DFT results

Formula, Symmetry, System, Method, Result
In₂Ga₂P₂AsSb, C2, "m/n superlattice, m = 3, n = 3", r²SCAN, calculated band gap 0.6 eV
Mo₂Pd₃Au₃, Pmmm, "m/n superlattice, m = 1, n = 1", GGA-PBEsol, mean distance from Pd to its 12 nearest neighbours 2.788 Å
SrSnN₂, I4̄2d, -, HSE, calculated band gap 2.3 eV
Cd₂OTe, I4̄2d, -, r²SCAN, onset of strong absorption (10 per μm) 1.984 eV; reflectance at 589 nm 26.70 %; refractive index at 589 nm 3.034; extinction coefficient at 589 nm 0.534; refractive index at 193 nm 1.828; extinction coefficient at 193 nm 1.861